clean Ru(0001) vs. methylated amorphous SiO₂ as a proxy for SiOCH, with Si-CH₃ and OH densities of 2.8 and 1.4 nm⁻², initial uptake of tricarbonyl(trimethylenemethane)ruthenium after the inhibitor pentanenitrile (100 Pa; a layer with a one-molecule gap in each cell wherever it stays), precursor supplied at 10 Pa; transition-state theory on rev-vdW-DF2//r2SCAN+rVV10 (no better than guessing on published processes) (remark: this method missed its lab check on sticking probabilities; first steps on ideal surfaces, not a film's selectivity; one patch of a glass that a learned potential made; the limits are for a further step that takes 1 s or no time; the slab may have a lower form; this approach missed its lab check on selectivity; uptake on Ru(0001) may be too high; uptake on SiOCH may be too low); lower bound on the orders of magnitude by which uptake is faster on Ru(0001) than on SiOCH at 250 °C: 9.9; lower bound on the orders of magnitude by which uptake is faster on Ru(0001) than on SiOCH at 350 °C: 9.0; upper bound of log_10(r_Ru(0001)/r_SiOCH), r = uptake rate, at 250 °C: 12.3; upper bound of log_10(r_Ru(0001)/r_SiOCH), r = uptake rate, at 350 °C: 13.1